We ran Boltzmann equation in the hybrid HSE06 on LiCuO [I4/mmm] (temperature: 300) and found that its average lattice thermal conductivity at room temperature from the Boltzmann transport equation (HSE06) is 7.10 W/(m K), its smallest principal value of the HSE06 BTE lattice thermal conductivity tensor at room temperature is 6.02 W/(m K), its anisotropy factor κ_lat(max)/κ_lat(min) at room temperature from the BTE with the HSE06 hybrid functional is 1.27, its phonon ⟨Γ/ω⟩ at room temperature (HSE06, BTE) is 2.70 % and its relative coherence contribution to the lattice thermal conductivity at room temperature (BTE, HSE06) is 4.32 %.